First-principles data

When LiNi2AsP (Cmcm) is calculated with r2SCAN meta-GGA, the bulk modulus is 107 GPa.